MACE-MPA-0+D3(BJ) (machine-learned potential) gives a neutral gallium vacancy in GaAlS₃ (gallium aluminum sulfide) (R3c) (40-atom supercell, elemental reference states) a formation energy of 3.18 eV.
PET-OMAD-S (machine-learned potential) gives a two-dimensional crystal of Mo₃NbV₂S₁₂ (molybdenum niobium vanadium sulfide) a formation energy from the elements of -1.00 eV atom⁻¹.
GGA-PBE predicts that the (11-20) surface of Ge5Si (P3m1) (4.0 Å film, hydrogen-capped) has an ionization potential (IP) of 4.97 eV.
DFT-LDA gives ordered Ge₀.₃₇₅Si₀.₆₂₅ (Amm2) a formation energy from the elements of 0.01 eV atom⁻¹.
EAM (force field) gives a neutral gold vacancy in face-centered cubic gold (27-atom supercell, elemental reference states) a formation energy of 1.07 eV. Measurements on Au (Fm-3m) find a vacancy formation energy of 0.94 eV (monovacancy formation enthalpy, quenching).
GGA-PBE predicts that a neutral scandium-on-tantalum antisite in ScSi₂TaO₈ (I-4m2) (48-atom supercell) (remark: doubtful: the moment doesn't fit the electron count, so bands are partly filled on this k-mesh) has a calculated largest gap near EF of 3.525 eV and a calculated energy gap between occupied and unoccupied states of 0.000 eV.
DFT-LDA predicts that ordered InAs₀.₅P₀.₅ (11-20) (P3m1) (6.3-Å-thick slab) has a γ_surf of 0.67 J/m^2.
GGA-PBEsol predicts that intermetallic AuCuSn₂ (P-3m1) has a formation energy from the elements of -0.15 eV atom⁻¹.